Compound; Space group; Theory; Mean electron mass [m_e]
Sn2SiSe4; P21/c; r2SCAN+rVV10; 0.48
KNaTiBr₆; P312, #149; r2SCAN+rVV10; 8.40
Rb2UOCl5; I4mm; r2SCAN+U; 12.00
Ta₉VO₂₅; I4̄, #82; r²SCAN; 2.70
Li₂MnSiS₄; Pna2₁, #33; r²SCAN; 1.90
NbHS2; R3m; r2SCAN+rVV10; 0.79
CuBSe₂; Pna2₁, #33; r²SCAN; 0.59
C2H6CuISe; P21/c; r2SCAN+rVV10; 0.97
Ag₂MnPuO₆; R3̄, #148; r²SCAN; 2.20
LiBa₄Sb₃O₁₂; Im3̄m, #229; r²SCAN; 0.40
LiCr₂AsO₆; R3, #146; r2SCAN+U; 2.00
C₁₄H₁₇F₂NO₄; P1̄, #2; r2SCAN+rVV10; 23.00